InGaAlSb3 in Cm
functional: DFT-PBE
heat of formation: -0.14 eV per atom